Calculated properties

We ran r2SCAN on KB21H18 (C2) and found that its calculated minimum direct band gap is 4.67 eV.